Simulation summary

HfGe2 (Cmcm) / DFT-r2SCAN / shear modulus of elasticity 75 GPa / modulus of elasticity 187 GPa
Pd10AgAu5In2Sn2 (C2/m, #12) / DFT-r2SCAN / shear modulus of elasticity 48 GPa / modulus of elasticity 131 GPa